{"formula": "PuNiCdO6", "sg": "C2/c", "xc": "r2SCAN+U shifted to the HSE06 gap", "calculated onset above band gap [eV]": 0.06, "onset of direct absorption at 10 per μm [eV]": 2.68, "direct absorption at 589 nm [per μm]": 0.00, "efficiency of an ideal solar cell 0.5 μm thick by direct absorption [%]": 12.3}
{"formula": "FeK4O4", "sg": "P-1", "xc": "r2SCAN+U shifted to the HSE06 gap", "calculated onset above band gap [eV]": 0.03, "onset of direct absorption at 10 per μm [eV]": 2.76, "direct absorption at 589 nm [per μm]": 0.00, "efficiency of an ideal solar cell 0.5 μm thick by direct absorption [%]": 7.7}
{"formula": "C6H4Cu2N2S2", "sg": "Ama2", "xc": "r2SCAN+rVV10 shifted to the HSE06 gap", "calculated onset above band gap [eV]": 0.13, "onset of direct absorption at 10 per μm [eV]": 3.33, "direct absorption at 589 nm [per μm]": 0.00, "efficiency of an ideal solar cell 0.5 μm thick by direct absorption [%]": 10.0}
{"formula": "PaTl2LiSe4", "sg": "P2/m", "xc": "r2SCAN shifted to the HSE06 gap + SOC", "calculated onset above band gap [eV]": 0.87, "onset of direct absorption at 10 per μm [eV]": 2.69, "direct absorption at 589 nm [per μm]": 1.3, "efficiency of an ideal solar cell 0.5 μm thick by direct absorption [%]": 10.9}